When monoclinic ordered SnS₁.₅Se₀.₅ (Cm) (at 1.5 GPa) is calculated with r²SCAN+rVV10, the volume is 22.8 Å³/atom. We ran GGA-PBEsol on tetragonal ordered In₀.₅Al₀.₅Sb (P4̄m2) and found that its volume is 31.8 Å³/atom.